DFT results

According to r²SCAN on r²SCAN+rVV10 geometries, a C atom (bonded to H, O and 2 C) of intact adsorbed AlMe2(OiPr) on α-quartz SiO2(0001) with 9.7 geminal silanols per nm² (coverage 0.70 per nm²) has a ground-state q_Bader(C) of 0.55 e, a q_Bader(C) with the core hole (hole charge included) of -0.55 e and an increase in the adsorbate's Bader electron population with the core hole (an overestimate of the charge transfer) of 0.07.
At the r²SCAN on r²SCAN+rVV10 geometries level, a C atom (bonded to 2 H and 2 C; one of 2 alike) of intact adsorbed tricarbonyl(1,3-cyclohexadiene)ruthenium on pristine Ru(0001) (adsorbate coverage of 0.99 per nm²) (remark: at best metastable, as a reacted form is lower; a charge-transfer final state, so the main line may lie higher) shows a q_Bader(C) with the core hole (hole charge included) of -1.07 e and an increase in the adsorbate's Bader electron population with the core hole (an overestimate of the charge transfer) of 0.74.